Ca3Hg2AsP3 [Cm]
functional: PET-OMAD-S (machine-learned potential)
mean atomic volume: 22 Å3/atom